First-principles data

- Mo_i in amorphous Y2O3, charge +6, mean over cells' lowest sites: DFT (r2SCAN) (remark: a learned potential made the glass) Bader partial charge of molybdenum 2.84 e, net spin magnetization 0.0 Bohr magnetons
- tetragonal Nb4N3 (space group I4/mmm), Mo_Nb, the lowest of the inequivalent sites: DFT (r2SCAN) partial charge on molybdenum from Bader analysis 0.80 e, Mo site moment, m(Mo) 0 Bohr magnetons, V_rel -2.0 Å³, minimum Mo-N distance 2.14 angstrom
- Ni3Si (space group Pm-3m), Mo on Ni's site: DFT (r2SCAN) partial charge on molybdenum from Bader analysis 0.57 e, Mo site moment, m(Mo) 0 Bohr magnetons, V_rel 7.6 Å³, minimum Mo-Ni distance 2.50 angstrom, minimum Mo-Si distance 2.56 angstrom
- 2H-molybdenum disulfide (space group P6_3/mmc), (Ti_Mo–O_S) defect complex, 2H polytype, at the measured lattice, charge 0, atom: Mo with 1 O at 2.05 Å and 5 S at 2.39 to 2.41 Å, 2.0 Å from the defect: DFT (r2SCAN) Mo Bader charge q (ground state) 1.39 e, Δq_Bader(Mo) relative to the pristine bulk 0.13 e